## Sn3Ge5S4Se4, sheet, +2% biaxial strain in its plane
HSE06 results
remark: doubtful
electron affinity: 3.76 eV